| formula | space group | case | method | birefringence at 1064 nm |
|---|---|---|---|---|
| BH₂NO | Cc | wavelength: 1064 | crystal optics for second-harmonic generation (r²SCAN's bands, shifted to HSE06's gap) | 0.011 |